Computed values

vdW-DF run on fluorite-type CoSi2 (space group Fm-3m) finished: density of states N(E) averaged over approximately E_F ± 0.2 eV = 0.354 states/eV per atom, average Fermi velocity = 7.343 10⁵ m/s
PW91 run on palladium diselenide (space group Pa-3), (100)-oriented surface, 12.6 Å film finished: density of states N(E) averaged over approximately E_F ± 0.2 eV = 0.459 states/eV per atom
PBE run on NiCoGeSi (space group P21/m), (001)-oriented surface, 5.9 Å film finished: density of states N(E) averaged over approximately E_F ± 0.2 eV = 0.678 states/eV per atom
WC run on indium bismuthide (space group P4/nmm) finished: density of states N(E) averaged over approximately E_F ± 0.2 eV = 0.270 states/eV per atom
PBE run on Zn2NbZr (space group Amm2), (010)-oriented surface, 7.9 Å film finished: density of states N(E) averaged over approximately E_F ± 0.2 eV = 1.171 states/eV per atom
PBE run on V2CB (space group P4/mmm), (110) surface, 6.3 Å film finished: density of states N(E) averaged over approximately E_F ± 0.2 eV = 0.284 states/eV per atom
LDA run on Ir3Hf, (111)-oriented film, about 9 Å thick finished: density of states N(E) averaged over approximately E_F ± 0.2 eV = 1.062 states/eV per atom
LDA run on CoPtSi2 (space group Pmc21) finished: density of states N(E) averaged over approximately E_F ± 0.2 eV = 0.234 states/eV per atom